First-principles data

CuNiS4 (space group No. 15) / rVV10 (remark: without LO-TO splitting) / maximum zone-center phonon frequency (no LO-TO splitting) 452 1/cm
Ni5Cr (space group No. 123) / MEAM (force field) (remark: without LO-TO splitting) / maximum zone-center phonon frequency (no LO-TO splitting) 309 1/cm
In2ScYN4 (space group No. 11) / DFT (PBEsol) (remark: without LO-TO splitting) / maximum zone-center phonon frequency (no LO-TO splitting) 594 1/cm
NiPt4Fe4 (space group No. 139) / EAM (force field) (remark: without LO-TO splitting) / maximum zone-center phonon frequency (no LO-TO splitting) 271 1/cm
RuWV4 (space group No. 65) / DFT (PBEsol) (remark: without LO-TO splitting) / maximum zone-center phonon frequency (no LO-TO splitting) 335 1/cm
Sc2Mn3Ge (space group P63/mmc) / DFT (PBEsol) (remark: without LO-TO splitting) / maximum zone-center phonon frequency (no LO-TO splitting) 327 1/cm
Rb2NiBr5 (space group I4mm) / MACE-MPA-0 (machine-learned potential) (remark: without LO-TO splitting) / maximum zone-center phonon frequency (no LO-TO splitting) 269 1/cm
Au8Ag3In2 (space group Cmmm) / r2SCAN meta-GGA (remark: without LO-TO splitting) / maximum zone-center phonon frequency (no LO-TO splitting) 163 1/cm
Pb3MgS2Se2 (space group No. 160) / PET-MAD-S 1.6 (machine-learned potential) (remark: without LO-TO splitting) / maximum zone-center phonon frequency (no LO-TO splitting) 282 1/cm
KH2NiPO5 (space group Pmn21) / DFT (PBEsol) (remark: without LO-TO splitting) / maximum zone-center phonon frequency (no LO-TO splitting) 3305 1/cm
Ag5MgSr (space group No. 119) / MACE-MPA-0 (machine-learned potential) (remark: without LO-TO splitting) / maximum zone-center phonon frequency (no LO-TO splitting) 231 1/cm
Ca2SrBaSb2O (space group No. 107) / DFT (PBEsol) (remark: without LO-TO splitting) / maximum zone-center phonon frequency (no LO-TO splitting) 294 1/cm
SnSrS2 (space group No. 11) / PET-OMat-S (machine-learned potential) (remark: without LO-TO splitting) / maximum zone-center phonon frequency (no LO-TO splitting) 231 1/cm
SnAu2Lu2 (space group No. 136) / DFT (PBEsol) (remark: without LO-TO splitting) / maximum zone-center phonon frequency (no LO-TO splitting) 157 1/cm
InGa4P5 (space group R3m) / DFT (PBEsol) (remark: without LO-TO splitting) / maximum zone-center phonon frequency (no LO-TO splitting) 381 1/cm
Sc5SiS4 (space group I4/m) / MACE-MPA-0 (machine-learned potential) (remark: without LO-TO splitting) / maximum zone-center phonon frequency (no LO-TO splitting) 358 1/cm